Calculated properties

Formula & Space group & System & Functional & Remark & Result \\
\hline
monoclinic O$_6$Sn$_3$W & C2/c & carbon in an interstitial position & r²SCAN+rVV10, against HSE06's band edges & - & defect's donor level, below the conduction-band bottom 1.28 eV; defect's acceptor level, above the valence-band top 1.39 eV; defect's deepest level, from the nearer band edge 1.28 eV \\
monoclinic Cd$_5$O$_6$Zn & C2/m & aluminum in an interstitial position & a hydrogen-like model (on r²SCAN's band mass) & a hydrogen-like estimate & defect's donor level, below the conduction-band bottom 0.00 eV; defect's deepest level, from the nearer band edge 0.04 eV \\
triclinic MoO$_4$Zn & - & nickel in an interstitial position & r²SCAN, against HSE06's band edges & - & defect's donor level, below the conduction-band bottom 1.16 eV; defect's deepest level, from the nearer band edge 2.50 eV \\
trigonal Ba$_2$CaO$_3$ & P$\bar{3}$m1 & lithium in an interstitial position & a hydrogen-like model (on r²SCAN's band mass) & a hydrogen-like estimate & defect's donor level, below the conduction-band bottom 0.01 eV; defect's deepest level, from the nearer band edge 0.01 eV \\
tetragonal CN$_2$Zn & I$\bar{4}$2d & nickel in an interstitial position & r²SCAN, against HSE06's band edges & - & defect's donor level, below the conduction-band bottom 2.68 eV; defect's acceptor level, above the valence-band top 3.72 eV; defect's deepest level, from the nearer band edge 2.21 eV \\
monoclinic Cu$_2$HgSSiTe$_3$ & Cm & sodium in an interstitial position & a hydrogen-like model (on r²SCAN+rVV10's band mass) & a hydrogen-like estimate & defect's donor level, below the conduction-band bottom 0.01 eV; defect's deepest level, from the nearer band edge 0.01 eV \\
hexagonal MoN$_2$ & P$\bar{6}$m2 & selenium at the nitrogen position & a hydrogen-like model (on r²SCAN's band mass) & a hydrogen-like estimate & defect's donor level, below the conduction-band bottom 0.04 eV; defect's deepest level, from the nearer band edge 0.04 eV \\
orthorhombic As$_2$PdSr$_3$ & Pnma & copper in an interstitial position & r²SCAN+rVV10, against HSE06's band edges & - & defect's donor level, below the conduction-band bottom 0.06 eV; defect's deepest level, from the nearer band edge 0.06 eV \\
trigonal Ca$_2$O$_3$Sr & P$\bar{3}$m1 & zinc in an interstitial position & r²SCAN, against HSE06's band edges & - & defect's donor level, below the conduction-band bottom 0.53 eV; defect's deepest level, from the nearer band edge 0.53 eV \\
orthorhombic O$_5$Sn$_2$Zn & Cmcm & iridium at the tin position & r²SCAN, against HSE06's band edges & - & defect's donor level, below the conduction-band bottom 1.10 eV; defect's deepest level, from the nearer band edge 1.10 eV \\
monoclinic NO$_6$Ta$_3$ & Cm & ruthenium at the tantalum position & r²SCAN, against HSE06's band edges & - & defect's donor level, below the conduction-band bottom 2.35 eV; defect's acceptor level, above the valence-band top 1.88 eV; defect's deepest level, from the nearer band edge 1.44 eV \\
orthorhombic AlNO$_2$Zn$_2$ & Cmc2$_1$ & manganese at the aluminum position & r²SCAN, against HSE06's band edges & - & defect's donor level, below the conduction-band bottom 1.32 eV; depth of Mn's deepest level 1.32 eV; defect's acceptor level, above the valence-band top 3.15 eV \\
monoclinic Bi$_2$O$_{11}$Ti$_4$ & C2/c & antimony at the titanium position & r²SCAN, against HSE06's band edges & - & defect's donor level, below the conduction-band bottom 0.26 eV; defect's acceptor level, above the valence-band top 3.33 eV; defect's deepest level, from the nearer band edge 0.26 eV \\
guanajuatite (Bi$_2$Se$_3$) & - & chromium at the bismuth position & r²SCAN+rVV10, against HSE06's band edges & - & defect's donor level, below the conduction-band bottom 1.07 eV; defect's acceptor level, above the valence-band top 1.07 eV; defect's deepest level, from the nearer band edge 0.46 eV; peak of the defect's emission 0.04 eV; defect's classical barrier to capture 0.00 eV \\
tetragonal Cd$_2$OTe & I$\bar{4}$2d & fluorine in an interstitial position & a hydrogen-like model (on r²SCAN's band mass) & a hydrogen-like estimate & defect's donor level, below the conduction-band bottom 0.01 eV; defect's deepest level, from the nearer band edge 0.01 eV \\
ilmenite-type ZnTiO3 & R-3 & interstitial Cu & r²SCAN, against HSE06's band edges & - & defect's donor level, below the conduction-band bottom 0.77 eV; defect's deepest level, from the nearer band edge 2.27 eV \\
tetragonal Cd$_2$Hg$_2$MgTe$_5$ & I$\bar{4}$m2 & sodium in an interstitial position & a hydrogen-like model (on r²SCAN+rVV10's band mass) & a hydrogen-like estimate & defect's donor level, below the conduction-band bottom 0.01 eV; defect's deepest level, from the nearer band edge 0.01 eV \\
diamond-cubic Ge & Fd-3m & interstitial Na & a hydrogen-like model (on r²SCAN's band mass) & a hydrogen-like estimate & defect's donor level, below the conduction-band bottom 0.01 eV; defect's deepest level, from the nearer band edge 0.01 eV \\
δ′-O$_3$SiSr & P2$_1$/c & manganese at the silicon position & r²SCAN, against HSE06's band edges & - & defect's donor level, below the conduction-band bottom 4.50 eV; defect's acceptor level, above the valence-band top 3.12 eV; defect's deepest level, from the nearer band edge 3.12 eV \\
tetragonal Cu$_2$MgSnTe$_4$ & I$\bar{4}$2m & lithium in an interstitial position & a hydrogen-like model (on r²SCAN+rVV10's band mass) & a hydrogen-like estimate & defect's donor level, below the conduction-band bottom 0.03 eV; defect's deepest level, from the nearer band edge 0.03 eV \\
monoclinic S$_3$Ti & P2$_1$/m & fluorine in an interstitial position & r²SCAN+rVV10, against HSE06's band edges & - & defect's donor level, below the conduction-band bottom 0.50 eV; defect's acceptor level, above the valence-band top 0.59 eV; defect's deepest level, from the nearer band edge 0.50 eV \\
monoclinic Cu$_2$HgIn$_2$S$_5$ & Cm & ruthenium at the mercury position & r²SCAN, against HSE06's band edges & - & defect's donor level, below the conduction-band bottom 0.08 eV; defect's deepest level, from the nearer band edge 0.31 eV; peak of the defect's emission 0.28 eV; defect's classical barrier to capture 0.13 eV \\
rhombohedral Ga$_7$Te$_{10}$ & R32 & phosphorus in an interstitial position & r²SCAN+rVV10, against HSE06's band edges & - & defect's donor level, below the conduction-band bottom 0.95 eV; defect's acceptor level, above the valence-band top 0.64 eV; defect's deepest level, from the nearer band edge 0.64 eV \\
orthorhombic CaO$_3$ & Aea2 & yttrium at the calcium position & r²SCAN, against HSE06's band edges & - & defect's donor level, below the conduction-band bottom 3.50 eV; defect's deepest level, from the nearer band edge 2.09 eV \\
tetragonal BrCeN & P4/nmm & nickel in an interstitial position & r²SCAN, against HSE06's band edges & relaxed again to a c axis 13% longer than its try's & defect's donor level, below the conduction-band bottom 0.36 eV; defect's deepest level, from the nearer band edge 1.02 eV \\
Sb8Se9S3 & P-1 & interstitial K & a hydrogen-like model (on r²SCAN+rVV10's band mass) & a hydrogen-like estimate & defect's donor level, below the conduction-band bottom 0.00 eV; defect's deepest level, from the nearer band edge 0.00 eV \\
Sr2HfO4 & P42/ncm & Cu on Hf's site & r²SCAN, against HSE06's band edges & - & defect's donor level, below the conduction-band bottom 4.68 eV; defect's acceptor level, above the valence-band top 1.21 eV; defect's deepest level, from the nearer band edge 2.63 eV \\
B & Pnnm & Pd on B's site & r²SCAN, against HSE06's band edges & - & defect's donor level, below the conduction-band bottom 0.54 eV; defect's acceptor level, above the valence-band top 1.94 eV; defect's deepest level, from the nearer band edge 0.54 eV \\
tetragonal Ba$_7$O$_{24}$SrTi$_8$ & I4mm & gallium at the titanium position & r²SCAN, against HSE06's band edges & - & defect's donor level, below the conduction-band bottom 3.17 eV; defect's acceptor level, above the valence-band top 0.35 eV; defect's deepest level, from the nearer band edge 0.35 eV \\
PdSiSe3 & C2/m & interstitial Pd & r²SCAN+rVV10, against HSE06's band edges & - & defect's donor level, below the conduction-band bottom 1.04 eV; defect's deepest level, from the nearer band edge 0.80 eV \\
beta-B$_3$Si & - & iron at the silicon position & r²SCAN, against HSE06's band edges & - & defect's donor level, below the conduction-band bottom 1.57 eV; defect's acceptor level, above the valence-band top 1.24 eV; defect's deepest level, from the nearer band edge 0.94 eV \\
rhombohedral In$_2$O$_6$SnZn & R3 & silver at the indium position & r²SCAN, against HSE06's band edges & - & defect's donor level, below the conduction-band bottom 1.63 eV; defect's acceptor level, above the valence-band top 2.34 eV; defect's deepest level, from the nearer band edge 1.34 eV \\